Simulation summary

self-trapped holes (a peroxide at charge +2) in amorphous Ga-Zn oxide (Ga:Zn = 5:1) by HISS (remark: a learned potential made the glass; not checked against measurements, and a related check on crystals missed) => standard deviation over sites at the top of the valence band of the transition level (+2/0) 0.14 eV, standard deviation over sites at the top of the valence band of the transition level above valence band (+2/0) 0.18 eV
self-trapped holes (a peroxide at charge +2) in amorphous InGaZnO4 of low density (5.53 g/cm³) by r²SCAN (remark: a learned potential made the glass; not checked against measurements, and a related check on crystals missed) => standard deviation over sites at the top of the valence band of the transition level (+2/0) 0.24 eV, standard deviation over sites at the top of the valence band of the transition level above valence band (+2/0) 0.24 eV
self-trapped holes (a peroxide at charge +2) in amorphous In-Zn oxide (In:Zn = 5:1) by r²SCAN (remark: a learned potential made the glass; not checked against measurements, and a related check on crystals missed) => standard deviation over sites at the top of the valence band of the transition level (+2/0) 0.24 eV, standard deviation over sites at the top of the valence band of the transition level above valence band (+2/0) 0.27 eV